r2SCAN meta-GGA run on GaNb₃O₉ in Pmc2₁ finished: closest Nb–O contact distance = 1.77 angstrom, closest Ga–O contact distance = 1.86 angstrom
r2SCAN meta-GGA run on MgPt₆Zn₈ in R3̄ finished: closest Pt–Zn contact distance = 2.50 angstrom, closest Mg–Pt contact distance = 2.63 angstrom
r2SCAN meta-GGA run on ScCo2BC in Cmcm finished: closest Co–C contact distance = 1.73 angstrom, closest Co–B contact distance = 2.13 angstrom, closest Sc–C contact distance = 2.34 angstrom
r2SCAN meta-GGA run on Li₃Pu₃SnS₈ in R3̄m finished: closest Sn–S contact distance = 2.60 angstrom, closest Li–S contact distance = 2.72 angstrom, closest Pu–S contact distance = 2.77 angstrom
r²SCAN+rVV10 run on Tl2BrF3 in C2/m finished: closest Tl–F contact distance = 2.15 angstrom, closest Tl–Br contact distance = 2.54 angstrom
r2SCAN meta-GGA run on NaPuF₅ in P1̄ finished: closest Pu–F contact distance = 2.10 angstrom, closest Na–F contact distance = 2.27 angstrom
r2SCAN meta-GGA run on LaIrGa in Pnma finished: closest Ir–Ga contact distance = 2.67 angstrom, closest La–Ir contact distance = 2.97 angstrom
r²SCAN+rVV10 run on BaSb2S4 in Cc finished: closest Sb–S contact distance = 2.43 angstrom, closest Ba–S contact distance = 3.14 angstrom
r2SCAN meta-GGA run on Sc₂W₃Si₄ in Pnma finished: shortest Si–Si distance = 2.48 angstrom, closest W–Si contact distance = 2.49 angstrom, closest Sc–Si contact distance = 2.69 angstrom
r2SCAN meta-GGA run on CaMg5Pd6 in P2/m finished: closest Mg–Pd contact distance = 2.71 angstrom, closest Ca–Pd contact distance = 2.85 angstrom
r2SCAN meta-GGA run on Fr₂Cu₂F₇ in C2/m finished: closest Cu–F contact distance = 1.79 angstrom, closest Fr–F contact distance = 3.11 angstrom
r²SCAN+rVV10 run on C18H10N4 in C2/c finished: closest C–H contact distance = 1.08 angstrom, closest C–N contact distance = 1.15 angstrom, shortest C–C distance = 1.39 angstrom
r2SCAN meta-GGA run on V₃Sb₂S₆ in P6₃/mcm finished: closest V–S contact distance = 2.34 angstrom, closest Sb–S contact distance = 2.74 angstrom
r²SCAN+rVV10 run on Li(H₂SO₄)₃(HSO₄) in P1 finished: closest H–O contact distance = 0.99 angstrom, closest S–O contact distance = 1.43 angstrom, closest Li–O contact distance = 2.05 angstrom
r2SCAN meta-GGA run on Nb₅Ni in Cmmm finished: closest Nb–Ni contact distance = 2.72 angstrom, shortest Nb–Nb distance = 2.73 angstrom
r2SCAN meta-GGA run on La4Ga2Sn5 in P2/m finished: shortest Ga–Ga distance = 2.48 angstrom, closest Ga–Sn contact distance = 2.71 angstrom, shortest Sn–Sn distance = 2.92 angstrom, closest La–Ga contact distance = 3.33 angstrom, closest La–Sn contact distance = 3.34 angstrom